DFT results

Within HSE06 on r2SCAN geometries, an O atom (bonded to 1 In, 1 Ga and 1 Zn; 3.71 Å from the defect) at an O vacancy holding one H (charge -1; as H on metal; the missing O was bonded to 2 In, 1 Ga and 1 Zn; nearest metals In at 2.0 Å, Zn at 2.0 Å, Ga at 2.5 Å, In at 2.6 Å and Zn at 3.1 Å) in amorphous phase of In-Ga-Zn-O with 1:3:6 cation stoichiometry (remark: such values missed their lab check; a learned potential made the glass; the structure isn't a minimum in HSE06; metals trap two of the electrons, and in HSE06 such forms are almost never as stable as charge +1; includes a lasting rearrangement of the glass) is found to have a ¹⁷O quadrupole coupling C_Q (eQV_zz/h) of 6.28 MHz.
Within transition-state theory on r2SCAN+rVV10, the reaction [C4H9S]* + MoCl5 → Cl* + [C4H9S]MoCl4 at a full inhibitor layer of butanethiol (bound by BuSH + OH* → C4H9S* + H2O; 5.7 per nm²), less one molecule per cell, on (0001) surface of wurtzite CoO bearing 5.7 bridging OH groups per square nanometre, representing cobalt native oxide (1.40 nm² cell, gas at 10 Pa) (remark: not checked against measurements; in the adsorbed product the ligand only bridges to the surface; other bonds change too; with estimated vibrations) is found to have an Arrhenius activation energy for product desorption into the gas phase at 400 °C of 1.16 eV, a log10 of the prefactor of desorption of the gaseous product in s⁻¹ at 400 °C of 19.2 and a log10 k$_{des}$ (k$_{des}$ in s⁻¹) for the gaseous product at 400 °C of 10.6.
gaseous CFCl2⁻ (singlet, anion of: dichlorofluoromethyl radical) was studied in ωB97X-D3(BJ), where its Hirshfeld charge on C equals -0.19 e, its Hirshfeld charge on F equals -0.17 e and its Hirshfeld charge on each Cl atom equals -0.32 e.
Within PBEsol on HSE06 geometries, the As$_{Si}$-H$_{i}$ associate in low quartz (SiO$_{2}$) (charge +1, spin 1/2, about C1 symmetry, nucleus: O with 2 Si at 1.60 to 1.61 Å, 4.13 Å from the atom with the most spin) (remark: this charge is never the stable one) is found to have an a$_{iso}$(¹⁷O) of -4.97 MHz, a ¹⁷O anisotropic hfi parameter (A∥ − a)/2 of -3.27 MHz, a ¹⁷O quadrupolar coupling constant C$_{Q}$ of -4.83 MHz and a net unpaired spin inside the atomic Voronoi polyhedron of 0.019 electrons.
Cl in place of one W atom in the top plane of the W(110) surface (Cl relaxes off the site) was studied in rev-vdW-DF2 (remark: this method missed its lab check on pure metals), where its formation energy of substitutional Cl on the W site relative to HCl(g) − 1/2 H$_{2}$(g) and W(s) equals -0.59 eV and its energy of segregation from the corresponding site 4.4 Å deep to this site (negative if favorable) equals -5.29 eV.
Within transition-state theory on rev-vdW-DF2//r2SCAN+rVV10, bis(ethylcyclopentadienyl)ruthenium adsorbed on a full inhibitor layer of trimethoxy(propyl)silane (bound by Si(nPr)(OMe)3 → SiC5H13O2* + CH3O*; 1.7 per nm²) on bare (100) face of TiN (1.78 nm² cell, gas at 10 Pa) (remark: not checked against measurements; its electronic state is in doubt; with estimated vibrations) is found to have a log10 θ$_{eq}$ of the intact molecule at 250 °C, neglecting reactions of -9.5.
The reaction HCl(g) → HCl(surface, split or whole) on initially bare (110)-oriented rutile SnO$_{2}$ after a surface uptake of 3.1 × 10¹⁴ HCl/cm² (1.29 nm² cell) was studied in RPBE//r2SCAN+rVV10 (remark: not checked against measurements; sensitive to the slab's thickness), where its cumulative average reaction energy up to this coverage, starting from zero equals -1.40 eV and its mean reaction energy between 2.3 nm⁻² and this coverage equals -1.01 eV.
OH adsorbed on GaN(0001), with OH on three in four of the top Ga atoms and H2O on the rest (coverage 0.95 per nm², intact) was studied in r2SCAN+rVV10 (remark: a self-trapped state could be lower; the gap nearly closes, so it's sensitive to the cell and method; the slab has an unscreened polarization field; the surface is metastable, as it has a lower form; at best metastable, as a reacted form is lower in r2SCAN+rVV10; a bond of the surface opens), where its surface distortion energy equals 2.14 eV, its deformation energy of the adsorbate equals 0.01 eV, its interaction term of the adsorption energy, with adsorbate and surface in their deformed geometries equals -2.83 eV, its nonlocal dispersion component of E$_{ads}$ equals -0.17 eV, its ZPE change on adsorption equals 0.15 eV and its highest normal-mode wavenumber of the adsorbate in the harmonic approximation equals 3818 1/cm.